Calculations on the dissociation step *CHCHCC → *C2H2 + *C2 on the (110) facet of CoSi2 terminated by both Co and Si with rev-vdW-DF2 yield a stretched C–C distance of the dissociating bond in the transition state of 2.14 Å, a modulus of the imaginary harmonic frequency of the transition structure on a rigid slab of 419 1/cm, a net charge on the adsorbate at the saddle point (Bader partitioning) of -2.94 e and a ZPE(TS) − ZPE(reactant state) of -0.07 eV. With r2SCAN ΔSCF on r2SCAN+rVV10 geometries, we obtain for an N atom (bonded to 2 C and Ta, and to Si of the surface; N-C 1.49 to 1.50 Å, N-Ta 2.25 Å, N-surface Si 1.87 Å) of intact adsorbed Ta(NMe2)5 on bare β-Si3N4 (0001) surface (coverage = 0.67/nm2) (remark: not checked against measurements; the surface is metastable, as it has a lower form; at best metastable, as a reacted form is lower) a N 1s core-level shift vs. N bonded to 2 C and Ta in gas-phase Ta(NMe2)5, averaged over 5 such atoms of 2.49 eV, an initial-state contribution to the N 1s core-level binding-energy shift relative to N bonded to 2 C and Ta in gaseous Ta(NMe2)5, averaged over 5 such atoms of 3.45 eV and a ΔE_FS(N 1s) relative to N bonded to 2 C and Ta in gaseous Ta(NMe2)5, mean over 5 such atoms of -0.96 eV. With rev-vdW-DF2//r2SCAN+rVV10, we obtain for the reaction Si-H* + Ge(OEt)4 → Si-Ge(OEt)3* + EtOH (ligand exchange on a hydrogen-ended surface) on Si(100)-(2×1), with one H on each dimer atom (1.18 nm² cell) (remark: not checked against measurements; crowded by its periodic images) a transition-state energy above the adsorbed reactants of 1.33 eV, a ΔE‡ relative to separated reactants of 0.73 eV, a back-reaction barrier from the surface-bound products of 1.80 eV and an effective barrier with desorption included (largest climb from any state to a later one along the reaction path) of 1.33 eV. With LC-ωPBE-D3(BJ)/SMD//B3LYP-D4, we obtain for acid hydrolysis of the Si–N bond in the silicon nitride cluster model Si(OH)3-NHSiH3 by H3O⁺ in aqueous solution (4 additional explicit water molecules, 1 M etchant, associative mechanism) (remark: this method missed its lab check; ωB97M-V's Si-N barriers are far below those from measured etch rates) a free energy of activation ΔG_act (25 °C, max. rise from reactants or any prior minimum) of 36.1 kJ/mol and a log10 of the Eyring rate constant per bond (s⁻¹) at 25 °C and 1 M etchant of 6.5.